## Y2Cu5Zn12 intermetallic (R-3m, rhombohedral)
r2SCAN results
worst-axis ρ_0λ: 17.1 ×10⁻¹⁶ Ω m²